Calculated properties

| compound | case | method | remark | result |
|---|---|---|---|---|
| non-crystalline HfO2 with 6.7 surface OH groups per square nanometer | Hf(NO3)4 adsorbed on a full inhibitor layer of acetic acid (bound by AcOH + OH* → C2H3O2* + H2O; 6.7 per nm²), 1.19 nm² supercell | transition-state theory on HSE06-D3(BJ)//r²SCAN+rVV10 | not checked against measurements; one patch of a glass that a learned potential made; with estimated vibrations | Arrhenius E_des for intact molecular desorption at 250 °C 1.53 eV; decadic logarithm of the molecular desorption rate constant in s⁻¹ at 150 °C 1.6; decadic logarithm of the molecular desorption rate constant in s⁻¹ at 250 °C 5.1; decadic logarithm of the molecular desorption rate constant in s⁻¹ at 350 °C 7.4 |
| bare W(110) surface | triisobutylaluminium adsorbed on a full inhibitor layer of (dimethylamino)trimethylsilane (bound by SiMe3(NMe2) → SiC5H14N* + ½ H2; 2.0 per nm²), less one molecule per cell,, 1.48 nm² supercell | transition-state theory on rev-vdW-DF2//r²SCAN+rVV10 | not checked against measurements; with estimated vibrations | Arrhenius E_des for intact molecular desorption at 250 °C 1.76 eV; decadic logarithm of the molecular desorption rate constant in s⁻¹ at 150 °C -0.3; decadic logarithm of the molecular desorption rate constant in s⁻¹ at 250 °C 3.8; decadic logarithm of the molecular desorption rate constant in s⁻¹ at 350 °C 6.5 |
| a-SiO2 (4.1 OH/nm²) bearing O-Co(C5H5)* formed by O-H* + Cp2Co → O-Co(C5H5)* + CpH | H2 adsorbed, 1.45 nm² supercell | transition-state theory on rev-vdW-DF2//r²SCAN+rVV10 | not checked against measurements; one patch of a glass that a learned potential made; the precursor's own reaction is doubtful; the slab has a lower form | Arrhenius E_des for intact molecular desorption at 250 °C 0.77 eV; decadic logarithm of the molecular desorption rate constant in s⁻¹ at 150 °C 6.6; decadic logarithm of the molecular desorption rate constant in s⁻¹ at 250 °C 8.3; decadic logarithm of the molecular desorption rate constant in s⁻¹ at 350 °C 9.5; decadic logarithm of the molecular desorption rate constant in s⁻¹ at 450 °C 10.4 |
| bare Cu(110) surface | MoO2Cl2 adsorbed on a full inhibitor layer of (dimethylamino)trimethylsilane (bound by SiMe3(NMe2) → SiC5H14N* + ½ H2; 1.9 per nm²), less one molecule per cell,, 1.08 nm² supercell | transition-state theory on optB88-vdW//r²SCAN+rVV10 | not checked against measurements; with estimated vibrations | Arrhenius E_des for intact molecular desorption at 400 °C 1.89 eV; decadic logarithm of the molecular desorption rate constant in s⁻¹ at 250 °C -1.0; decadic logarithm of the molecular desorption rate constant in s⁻¹ at 400 °C 3.0; decadic logarithm of the molecular desorption rate constant in s⁻¹ at 550 °C 5.6 |
| bare TiN(100) | MoCl5 adsorbed on a full inhibitor layer of diethyl disulfide (bound by Et2S2 → 2 C2H5S*; 2.8 per nm²), less one molecule per cell,, 1.78 nm² cell | transition-state theory on optB88-vdW//r²SCAN+rVV10 | not checked against measurements; the adsorbed precursor is ionized, so this holds only at about one per cell; with estimated vibrations | Arrhenius E_des for intact molecular desorption at 400 °C 1.63 eV; decadic logarithm of the molecular desorption rate constant in s⁻¹ at 250 °C 1.2; decadic logarithm of the molecular desorption rate constant in s⁻¹ at 400 °C 4.7; decadic logarithm of the molecular desorption rate constant in s⁻¹ at 550 °C 6.9 |
| bare Ru(0001) surface | RuO4 adsorbed on a full inhibitor layer of butyltrihydroxysilane (bound by Si(nBu)(OH)3 → SiC4H11O3* + ½ H2; 5.1 per nm²), 1.57 nm² supercell | transition-state theory on rev-vdW-DF2//r²SCAN+rVV10 | not checked against measurements; the adsorbed precursor is ionized, so this holds only at about one per cell; with estimated vibrations | Arrhenius E_des for intact molecular desorption at 250 °C 0.64 eV; decadic logarithm of the molecular desorption rate constant in s⁻¹ at 150 °C 7.8; decadic logarithm of the molecular desorption rate constant in s⁻¹ at 250 °C 9.2; decadic logarithm of the molecular desorption rate constant in s⁻¹ at 350 °C 10.2 |
| hydroxylated monoclinic ZrO2(-111), with 4.5 bridging OH per nm², carrying the product of O-H* + RuCpEt(CO)2 → O-RuEt(CO)2* + CpH | H2 adsorbed, 1.33 nm² supercell | transition-state theory on HSE06-D3(BJ)//r²SCAN+rVV10 | not checked against measurements; the reference surface relaxed to a lower form | Arrhenius E_des for intact molecular desorption at 250 °C 0.02 eV; decadic logarithm of the molecular desorption rate constant in s⁻¹ at 150 °C 12.4; decadic logarithm of the molecular desorption rate constant in s⁻¹ at 250 °C 12.4; decadic logarithm of the molecular desorption rate constant in s⁻¹ at 350 °C 12.4; decadic logarithm of the molecular desorption rate constant in s⁻¹ at 450 °C 12.4 |